crystal; space group; method; heat of formation [eV per atom]
Rb2LiAs7; R3; HSEsol; -0.3